Compound & Case & Functional & Bader charge of the Sc atom (in the top atomic layer (a covered site)) [e] & Bader charge of the Sc atom (in the top atomic layer (a threefold site)) [e] & Bader charge of the Sc atom (in the third atomic layer) [e] & Bader charge of the Sc atom (in the fifth atomic layer) [e] \\
\hline
H-covered GaN(0001) & neutral Sc atom on Ga's site, H on three top atoms in four, 1.05 nm² cell & r²SCAN+rVV10 & 1.89 & 1.90 & 1.89 & 1.90 \\